Computed values

B4 Co5 Ni3 [Amm2, orthorhombic] | MACE-MPA-0 (machine-learned potential) | Hill shear modulus 107.8 GPa | polycrystalline Young's modulus (Hill) 282.2 GPa | ν_VRH 0.308 | longitudinal sound speed in the polycrystalline material 6.898 km/s | transverse acoustic velocity vT in polycrystalline form 3.632 km/s | θD^el 587.9 K
Ag3 Al2 F10 Tl1 [Pmm2, orthorhombic] | vdW-DF3-opt1 (remark: doubtful) | hole effective mass (harmonic mean over directions) 2.564 m_e
Hf1 N2 Ti2 (010) [Immm, orthorhombic], t_film = 8.2 Å | r2SCAN+SOC (remark: doubtful: it includes the strain energy of another functional's geometry) | surface energy σ 1.94 J/m2
Ga3 Pd2 Y2 [C2/m, monoclinic], neutral gallium vacancy (V_Ga) (6-fold site), 28-atom supercell, referenced to the pure elements | MS-B86bl (remark: doubtful: it includes the strain energy of another functional's geometry) | ΔEf 2.00 eV